Simulation summary

calcite-type FeBO3 [No. 167]
functional: PBE0
highest phonon at Γ with LO-TO splitting: 1396 cm⁻¹

KF [Fm-3m]
functional: DFT (PBE)
highest phonon at Γ with LO-TO splitting: 301 cm⁻¹
LO phonon at Γ: 301 cm⁻¹
measured: zone-centre LO phonon 326 cm⁻¹ (cubic)

CdSiP2 [I-42d]
functional: HSE06+D3
highest phonon at Γ with LO-TO splitting: 539 cm⁻¹

zinc-blende GaAs [F-43m]
functional: r²SCAN0
highest phonon at Γ with LO-TO splitting: 300 cm⁻¹
LO phonon at Γ: 300 cm⁻¹
measured: zone-centre LO phonon 297 cm⁻¹ (zinc blende, infrared lattice spectra)

rock-salt CdO
functional: r²SCAN0
highest phonon at Γ with LO-TO splitting: 500 cm⁻¹
LO phonon at Γ: 500 cm⁻¹
measured: zone-centre LO phonon 527 cm⁻¹ (cubic)

tetragonal VNdO4
functional: r²SCANh
highest phonon at Γ with LO-TO splitting: 974 cm⁻¹

beta-MoAg2O4
functional: r2SCAN meta-GGA
highest phonon at Γ with LO-TO splitting: 868 cm⁻¹

sodium titanium oxide Na2Ti3O7 [No. 11]
functional: r²SCAN+rVV10
highest phonon at Γ with LO-TO splitting: 963 cm⁻¹